Computed values

Formula & Case & Method & Remark & Decadic logarithm of K$_{eq}$ at 25 °C \\
\hline
the aqueous equilibrium [MoO2(C6H5O2)(OH)(H2O)] + C6H6O2 ⇌ [MoO2(C6H5O2)2] + 2 H2O & ligand, in any protonation state: catecholate & r²SCAN-D4/SMD//B3LYP-D4 with no outer waters & not checked against measurements, and ωB97M-V/SMD's mean absolute error on binding constants is 8.1 log units & 0.2 \\
substitution step from [RuO(OH)$_{4}$] + HF to [RuO$_{2}$F(OH)(H$_{2}$O)] + H$_{2}$O in water & - & LC-ωPBE-D3(BJ)/SMD//B3LYP-D4 with no outer waters & not checked against measurements, and ωB97M-V/SMD's mean absolute error on binding constants is 8.1 log units & 0.7 \\
[WO$_{2}$F$_{2}$(OH)$_{2}$]²⁻ + HF ⇌ [WO$_{2}$F$_{3}$(OH)]²⁻ + H$_{2}$O in water & - & DLPNO-CCSD(T)/CBS//B3LYP-D4 plus ωB97M-V/SMD solvation with no outer waters & not checked against measurements, and ωB97M-V/SMD's mean absolute error on binding constants is 8.1 log units & 8.4 \\
binding of neutral C$_{2}$H$_{5}$NO$_{2}$ to [Zr(OH)$_{4}$(H$_{2}$O)$_{2}$] in water yielding [Zr(C$_{2}$H$_{4}$NO$_{2}$)(OH)$_{3}$(H$_{2}$O)] and 2 H$_{2}$O & ligand, in any protonation state: glycinate & LC-ωPBE-D3(BJ)/SMD//B3LYP-D4 with no outer waters & not checked against measurements, and ωB97M-V/SMD's mean absolute error on binding constants is 8.1 log units & 7.8 \\